BEEF-vdW run on tetragonal Ba-Ag-Sn compound BaAgSn in P4/nmm, no. 129, (100) face, 4.9 Å film (remark: doubtful: it includes the strain energy of another functional's geometry) finished: surface energy per unit area = 0.5 J/m^2
r²SCAN run on CrMoCN in P3m1, (11-20) surface, 4.2 Å film finished: surface energy per unit area = 3.0 J/m^2